With DD-r²SCANH, we obtain for trigonal CsLuCdBr₆ (P312, #149) a theoretical energy gap of 6.43 eV.